Simulation summary

Q: What does DFT (r2SCAN) give for Ni₂LaP₄ (space group No. 139)?
A: The interband ε2 (3 eV) is 12 and the interband ε2 (5 eV) is 8.6.